Computed values

Task: estimate the HSE06+D3 result for NaAlGe in P4/nmm, #129.
Answer: Debye temperature θ_D 356 K

Task: estimate the hybrid DFT (HSE06) result for zinc-blende indium antimonide.
Answer: Debye temperature θ_D 208 K
Measurements on it find a Debye temperature of 203 K.

Q: What does PBE0 give for fcc aluminum?
A: The Debye temperature θ_D is 460 K.
In experiments on it, the Debye temperature is 390 K (fcc, calorimetric, approximate).

Task: estimate the r2SCANh result for A15 triniobium aluminide.
Answer: Debye temperature θ_D 216 K
As measured, it has a Debye temperature of 290 K.